Task: estimate the scalar-relativistic LDA result for an isolated P⁰–Tc⁰ atom pair (lowest electronic state found, relative to the separated-atom limit) (remark: not checked against measurements).
Answer: energy relative to the separated atoms at R = 1.8 Å -3.977 eV and energy relative to the separated atoms at R = 2 Å -4.956 eV